Computed values

With r²SCAN, we obtain for a (11-2) slab of strontium cobalt ruthenium oxide (SrCoRuO5) [C2/c] (remark: perhaps lowered by a distortion) a surface energy per unit area of 0.9 J/m^2.

With r²SCAN, we obtain for a (102) slab of calcium nickel germanide (CaNi2Ge2) [I4/mmm] (treated as non-magnetic) a surface energy per unit area of 1.2 J/m^2.

With r²SCAN, we obtain for the (110) surface of Ru2VIn [Fm-3m] a surface energy per unit area of 2.1 J/m^2.

With r²SCAN, we obtain for a (221) slab of samarium gallium carbide (Sm3GaC) [Pm-3m] a surface energy per unit area of 1.1 J/m^2.

With r2SCAN+U, we obtain for NiAsO3 (0001) [P-31m] a surface energy per unit area of 0.6 J/m^2.

Calculations on the (001) surface of Sr3MgGe2O8 [C2/c] with r²SCAN yield a surface energy per unit area of 1.1 J/m^2.

With r²SCAN, we obtain for a (110) slab of nickel silicide (Ni8Si) [I4/mmm] a surface energy per unit area of 2.4 J/m^2.

With r²SCAN, we obtain for the (001) surface of Mg4CuIn3 [P4/mmm] a surface energy per unit area of 0.8 J/m^2.